With GGA-PBEsol, we obtain for the (001) Ag surface (film thickness 12.2 Å) a work function Φ of 4.37 eV. When it is measured, the work function is 4.64 eV (fcc, single crystal, (001) face). Calculations on Al6SbP2As3 (P31m) with GFN1-xTB (tight binding) yield a transverse elastic wave velocity in the polycrystal of 2.877 km s⁻¹ and a Debye temperature from elastic constants of 342.4 K. Calculations on B substituting for C (site 5 of 5) in Ta2Si3C5 (P3m1) (5% B) with revPBE yield a density of states within about 0.4 eV of the Fermi energy of 0.201 states/eV per atom. Calculations on SiGeCO2 (C2221) with optB88-vdW (remark: doubtful) yield a hole effective mass (harmonic mean over directions) of 1.118 mₑ. Calculations on Pb substituting for In in InAlPSb (Pmm2) (1 in 8) with GGA-PBE yield a calculated energy gap between occupied and unoccupied states of 0.000 eV. With PET-OMat-S (machine-learned potential), we obtain for Fe5Co2Ni3 intermetallic (P2/m) a bulk modulus B0 of 157 GPa. With r²SCAN, we obtain for a neutral arsenic-on-phosphorus antisite (AsP) in GaAlPAs (Pmm2) (32-atom simulation cell, with respect to the elemental phases) (remark: doubtful: it includes the strain energy of another functional's geometry) an E_form of 0.17 eV. Calculations on KO3Br (R3m) with HSE06 yield a calculated E_gap of 5.19 eV. With GGA-PBEsol, we obtain for TaNbMoP3 (R3) a density of states within about 0.4 eV of the Fermi energy of 0.376 states/eV per atom. Calculations on the (10-10) wurtzite AlP surface (film thickness 10.1 Å) with HSE06 yield a calculated smallest direct gap of 2.707 eV. Experiment gives bulk AlP (cubic, F-43m) a smallest direct gap of 3.6 eV (4.2 K, at Γ point). With MACE-MPA-0 (machine-learned potential), we obtain for a neutral silicon-on-carbon antisite (SiC) in CSi5N8 (I-4) (56-atom simulation cell, with respect to the elemental phases) an E_form of -5.24 eV. Calculations on a neutral interstitial copper atom (Cu_i) in lanthanum scandium niobium oxide (LaScNb2O8) (I-4) (24-atom supercell) with r²SCAN yield a net magnetic moment of the simulation cell (spin only) of 1 μ_B and a highest spin magnetic moment among all atomic sites of 0.465 μ_B.